Within r2SCAN, MnCo2ZnAl4 (R-3m) is found to have a mean atomic volume of 13 Å³ per atom.